Crystal & Space group & System & measured & Functional & Result \\
\hline
SSeTa & - & two-dimensional (2D) nanosheet, two stacked monolayers, same orientation, selenium over hollow sites & - & PBE+D3(BJ) & a 3.368 Å; average nearest-neighbour interatomic distance 2.511 Å; z_max − z_min of the atomic positions 9.366 Å; spacing d between monolayer centers in the bilayer 6.117 Å \\
SSeTe2Zr2 & P3m1, no. 156 & - & - & PBE+D3(BJ) & calculated density 5.853 g/cc; average nearest-neighbour interatomic distance 2.708 Å; a 3.786 Å; cell length c 12.54 Å; average bond length from Zr to its 3 closest atoms 2.607 Å \\
Fe-Co compound FeCo3 & Pmm2, no. 25 & - & - & optB86b-vdW & theoretical electronic band gap 0.0 eV \\
MoVS4 & P-6m2 & - & - & LDA & net magnetic moment μ 0.0 μB/atom \\
fcc cobalt & - & - & band gap = 0 eV (A1, metallic, no gap) & rSCAN & theoretical electronic band gap 0.0 eV \\
AlBNP & P3m1, no. 156 & - & - & PBE & formation energy from the elements -0.7 eV per atom \\
europium strontium gold arsenide (EuSrAu2As2) & P-3m1, no. 164 & - & - & PBEsol & net magnetic moment μ 1.2 μB/atom \\
RbCaYTe3 & Cmcm & - & - & PBE & reciprocal of the direction-averaged inverse hole effective mass 0.878 m0 \\